Computed values

DFT-PBE gives AuPdCo₂Ge₄ [Pm, No. 6] a mean distance between the gold site and the 10 closest atoms of 2.741 Å.